Simulation summary

Within r²SCAN+rVV10, tellurium substituting for sulfur (next to 1 Ag, 2 In and 1 Sn) in AgIn3Sn2S8 (silver indium tin sulfide) [R3m] (1 in every 16 substituted) is found to have a substitution energy of 0.88 eV.
Within HLE16, the (110) surface of RbSnCl2I [P-1] (18.4 Å film) is found to have an electron affinity χ of 4.30 eV.
Within r²SCAN, intermetallic Y3RhPd2Sn3 [P-62m] is found to have a V/N of 21.4 Å^3/atom.
intermetallic MoCoNi2 (100) [I4/mmm] (7.0 Å thick layer) was studied in LDA, where its workfunction equals 4.99 eV.
Within GAM, intermetallic Pd2Au5Zn [Pbam] (remark: doubtful: it includes the strain energy of another functional's geometry) is found to have an enthalpy of formation of -0.15 eV/atom.
Bromine substituting for selenium (next to 3 Ta) in ZrTaSe4 (zirconium tantalum selenide) [P-3m1] (1 in every 16 substituted) was studied in HSE06+D3(BJ), where its average DOS within approximately ±0.4 eV of the Fermi level equals 0.263 states/eV per atom.
Within HSE06, phosphorus substituting for sulfur (site 1 of 5) in a sheet of S5Se5Sn4Ti (1 in every 10 substituted) (remark: doubtful) is found to have a total spin magnetic moment of the cell of 0.000 Bohr magnetons and a highest spin moment of any atom of 0.163 Bohr magnetons.
intermetallic FeCoPt (100) [I4mm] (5.3 Å thick layer) was studied in PBEsol, where its magnetic moment equals 1.74 μB per atom.